DFT results

Within optB88-vdW, monoclinic Pt₂Cu₃Au₃ [P2/m, monoclinic] (P2/m-type order, 67% pairs of dissimilar atoms) is found to have a volume of 15 Å³ per atom.

Within GAM, tetragonal VTaSi [I4/mmm, tetragonal] is found to have a volume of 15 Å³ per atom.

Mg3Hg4Se7 [R3m] (R3m order with 43% unlike pairs) was studied in SevenNet-0 (machine-learned potential), where its volume equals 29 Å³ per atom.

Within SevenNet-0 (machine-learned potential), rhombohedral ordered Mg₀.₂₅Hg₀.₇₅S [R3m, rhombohedral] (+1.5% (11-20) biaxial strain) is found to have a volume of 26 Å³ per atom.